Computed values

Within phonons alone in r²SCAN, at 300 K, InTi3C2 [P63/mmc] (spin-orbit: if heavy) is found to have a resistivity due to phonon scattering at room temperature, calculated with the r2SCAN functional and any correction for spin-orbit interaction of 14.20 μΩ cm and an electronic mean free path ℓ at room temperature from r²SCAN, with any spin–orbit coupling correction included of 14.4 nm.
Within HSE06, Be4Al4C2Se3S3 [Pmm2] is found to have a calculated E_gap of 2.1 eV.
Within r²SCAN, the (20-21) surface plane of IrRe6B3 [P63mc] is found to have a surface energy of 3.4 J/m².
CaTaN2 [R-3m] was studied in r²SCAN, where its minimum ħω_p over polarizations equals 3.94 eV, its median-to-maximum ratio of the plasma frequencies along the three principal axes equals 1, its solar-weighted absorptance of a planar surface equals 50 %, its light transmittance τv of a layer of thickness 200 nm under daylight illumination equals 1 %, its localized surface plasmon resonance quality factor −ε1/ε2 at 555 nm equals 0.00 and its spectral reflectance at 555 nm equals 26 %.